Task: estimate the LDA result for selenium substituting for tellurium in rocksalt gallium telluride (1 in 16).
Answer: mean density of states in a window of roughly ±0.4 eV centred on E<sub>F</sub> 0.367 states/eV per atom

Q: What does GGA-PBEsol give for monoclinic GaLa<sub>2</sub>Pd<sub>2</sub>Pt<sub>4</sub> (C2, No. 5)?
A: The mean density of states in a window of roughly ±0.4 eV centred on E<sub>F</sub> is 0.363 states/eV per atom and the energy of mixing ΔE<sub>mix</sub> (reference states: La<sub>2</sub>Pt<sub>6</sub>Ga and La<sub>2</sub>Pd<sub>6</sub>Ga, both in space group C2/m) is -12.53 meV per atom.

Q: What does LDA give for a neutral nitrogen interstitial defect in rhombohedral BaGeRhSr (R3m, No. 160) (28-atom cell)?
A: The mean density of states in a window of roughly ±0.4 eV centred on E<sub>F</sub> is 0.910 states/eV per atom.

Q: What does HSE give for In substituting for Ge (9-fold site) in BaPd6Ge4 (P-6m2) (1 in 12)?
A: The mean density of states in a window of roughly ±0.4 eV centred on E<sub>F</sub> is 0.323 states/eV per atom.

Q: What does HSE06+D3(BJ) give for indium substituting for vanadium (site 2 of 2) in monoclinic S<sub>8</sub>SnTaV<sub>2</sub> (P2/m, No. 10) (1 in 4)?
A: The mean density of states in a window of roughly ±0.4 eV centred on E<sub>F</sub> is 0.173 states/eV per atom, the spin polarization near the Fermi level is 64.68 %, the total magnetization of the cell is 4.003 Bohr magnetons and the largest local magnetic moment (spin contribution) is 1.808 Bohr magnetons.

Q: What does r²SCAN give for a neutral carbon-on-boron antisite defect in tetragonal B<sub>2</sub>CCaPt<sub>2</sub> (I4/mmm, No. 139) (30-atom cell)?
A: The mean density of states in a window of roughly ±0.4 eV centred on E<sub>F</sub> is 0.170 states/eV per atom.

Q: What does v2-sregTM give for tellurium substituting for phosphorus in tetragonal PPd<sub>4</sub>Sb<sub>3</sub>Sr<sub>2</sub> (P-4m2, No. 115) (1 in 4)?
A: The mean density of states in a window of roughly ±0.4 eV centred on E<sub>F</sub> is 0.476 states/eV per atom.

Q: What does HSE give for calcium substituting for barium in tetragonal AuBa<sub>2</sub>Sr (P4/mmm, No. 123) (1 in 16)?
A: The mean density of states in a window of roughly ±0.4 eV centred on E<sub>F</sub> is 0.884 states/eV per atom.

Task: estimate the r²SCAN result for arsenic substituting for silicon in tetragonal PbPt<sub>5</sub>Si (P4/mmm, No. 123) (1 in 4).
Answer: mean density of states in a window of roughly ±0.4 eV centred on E<sub>F</sub> 0.232 states/eV per atom

Task: estimate the GGA-PBEsol result for cubic Pd<sub>7</sub>Te (Fm-3m, No. 225).
Answer: mean density of states in a window of roughly ±0.4 eV centred on E<sub>F</sub> 1.210 states/eV per atom, isotropic shear modulus μ (Hill approximation) 37.22 GPa, E<sub>VRH</sub> 104.6 GPa, C<sub>11</sub> 208.8 GPa, C<sub>12</sub> 172.3 GPa and C<sub>44</sub> 59.77 GPa

Task: estimate the HSE result for zinc substituting for nickel in tetragonal CuMoNi<sub>2</sub> (P4/mmm, No. 123) (1 in 16).
Answer: mean density of states in a window of roughly ±0.4 eV centred on E<sub>F</sub> 0.471 states/eV per atom

Q: What does HSE12s give for orthorhombic GeMnSi (Fmm2, No. 42)?
A: The mean density of states in a window of roughly ±0.4 eV centred on E<sub>F</sub> is 0.382 states/eV per atom, the spin polarization near the Fermi level is -3.34 % and the largest local magnetic moment (spin contribution) is 3.391 Bohr magnetons.

Q: What does LDA give for a neutral silicon-site vacancy (site 1 of 3) in tetragonal Ca<sub>2</sub>Pt<sub>3</sub>RhSi<sub>4</sub> (P-4m2, No. 115) (40-atom cell)?
A: The mean density of states in a window of roughly ±0.4 eV centred on E<sub>F</sub> is 0.449 states/eV per atom.

Task: estimate the mBEEF result for a neutral silicon-site vacancy in orthorhombic Ga<sub>3</sub>Sc<sub>4</sub>Si (Pmm2, No. 25) (32-atom cell).
Answer: mean density of states in a window of roughly ±0.4 eV centred on E<sub>F</sub> 0.767 states/eV per atom

Q: What does HSE give for a neutral germanium-site vacancy (site 2 of 3) in orthorhombic CGeSi<sub>2</sub> (Pmm2, No. 25) (48-atom cell)?
A: The mean density of states in a window of roughly ±0.4 eV centred on E<sub>F</sub> is 0.085 states/eV per atom.

Task: estimate the r²SCAN result for a neutral magnesium-site vacancy in rhombohedral Ag<sub>3</sub>Ga<sub>3</sub>Mg (R-3, No. 148) (28-atom cell).
Answer: mean density of states in a window of roughly ±0.4 eV centred on E<sub>F</sub> 0.262 states/eV per atom

Task: estimate the r2SCAN+SOC result for iridium substituting for platinum (next to 8 Pt and 4 Zn) in tetragonal Pd<sub>2</sub>Pt<sub>5</sub>Zn (I4/mmm, No. 139) (1 in 25).
Answer: mean density of states in a window of roughly ±0.4 eV centred on E<sub>F</sub> 0.896 states/eV per atom

Q: What does WC give for TaSi2C3 (Cmc21)?
A: The mean density of states in a window of roughly ±0.4 eV centred on E<sub>F</sub> is 0.265 states/eV per atom.

Q: What does HISS give for monoclinic BaCu<sub>2</sub>Ge (C2/m, No. 12)?
A: The mean density of states in a window of roughly ±0.4 eV centred on E<sub>F</sub> is 0.284 states/eV per atom.

Task: estimate the r2SCAN+rVV10 result for NbVFe2 (P4/mmm) (remark: doubtful).
Answer: mean density of states in a window of roughly ±0.4 eV centred on E<sub>F</sub> 0.816 states/eV per atom, spin polarization near the Fermi level 17.05 % and largest local magnetic moment (spin contribution) 2.294 Bohr magnetons

Task: estimate the r2SCAN+rVV10 result for palladium substituting for copper in tetragonal CuRu<sub>2</sub>Ti<sub>3</sub> (P4/mmm, No. 123) (1 in 4).
Answer: mean density of states in a window of roughly ±0.4 eV centred on E<sub>F</sub> 0.611 states/eV per atom

Q: What does HSE06+D3(BJ) give for bismuth substituting for tellurium in monoclinic NbSe<sub>2</sub>Te<sub>2</sub>Zr (P2/m, No. 10) (1 in 8) (remark: doubtful: the cells may differ in a second way, such as a distortion that only some of them made, so their differences needn't come from the stated change)?
A: The mean density of states in a window of roughly ±0.4 eV centred on E<sub>F</sub> is 0.373 states/eV per atom.

Q: What does AM05 give for a neutral hydrogen interstitial defect in trigonal PPd<sub>2</sub> (P31m, No. 157) (27-atom cell)?
A: The mean density of states in a window of roughly ±0.4 eV centred on E<sub>F</sub> is 0.457 states/eV per atom.

Task: estimate the GGA-PBEsol result for W2Pd (P4/nmm).
Answer: mean density of states in a window of roughly ±0.4 eV centred on E<sub>F</sub> 0.805 states/eV per atom, isotropic shear modulus μ (Hill approximation) 88.67 GPa, E<sub>VRH</sub> 241.4 GPa, C<sub>11</sub> 362.5 GPa, C<sub>12</sub> 291.4 GPa and C<sub>13</sub> 222.8 GPa

Q: What does r²SCAN give for bromine substituting for selenium in monoclinic Cu<sub>2</sub>HgSe<sub>2</sub>SnTe<sub>2</sub> (C2, No. 5) (1 in 8)?
A: The mean density of states in a window of roughly ±0.4 eV centred on E<sub>F</sub> is 0.177 states/eV per atom.

Q: What does LDA give for monoclinic Hf<sub>4</sub>S<sub>3</sub>Se<sub>3</sub>Te<sub>2</sub> (Cm, No. 8) (remark: doubtful)?
A: The mean density of states in a window of roughly ±0.4 eV centred on E<sub>F</sub> is 0.188 states/eV per atom.

Task: estimate the vdW-DF3-opt2 result for Al4P3N (Pm-3m).
Answer: mean density of states in a window of roughly ±0.4 eV centred on E<sub>F</sub> 0.277 states/eV per atom

Task: estimate the OFR2 result for Ti4Ir3 (P-1).
Answer: mean density of states in a window of roughly ±0.4 eV centred on E<sub>F</sub> 0.824 states/eV per atom

Task: estimate the mBEEF result for cubic GaPdY<sub>2</sub> (Fm-3m, No. 225).
Answer: mean density of states in a window of roughly ±0.4 eV centred on E<sub>F</sub> 0.571 states/eV per atom

Task: estimate the OFR2 result for carbon substituting for nitrogen (next to 3 Ta and 3 V) in hexagonal N<sub>4</sub>NbTaV<sub>2</sub> (P-6m2, No. 187) (1 in 16).
Answer: mean density of states in a window of roughly ±0.4 eV centred on E<sub>F</sub> 0.340 states/eV per atom

Q: What does BLYP give for hafnium substituting for niobium (14-fold site) in trigonal Mo<sub>3</sub>Nb<sub>4</sub>W<sub>2</sub> (P-3m1, No. 164) (1 in 16) (remark: doubtful: the average over energy may be far from the value at the Fermi level itself, and can even change the other way)?
A: The mean density of states in a window of roughly ±0.4 eV centred on E<sub>F</sub> is 0.605 states/eV per atom.

Q: What does SG4 give for Hf substituting for Cr in TiCr2 (Fd-3m) (1 in 16)?
A: The mean density of states in a window of roughly ±0.4 eV centred on E<sub>F</sub> is 0.810 states/eV per atom.